Computed values

compound  functional  remark  log10 of the hole concentration in cm⁻³  acceptor depth [eV]  supersaturation expressed as a chemical potential difference [eV]
4H polytype of SiC containing 10^20.5 Al dopant atoms/cm³ after 2200 °C growth in a 10^−1 bar hydrogen ambient with anion share 1 followed by annealing at 1200 °C  Ours   (r2SCAN)  hydrogen from H2 or its compound with the anion, whichever gives it the lower chemical potential  20.50  0.160  -0.153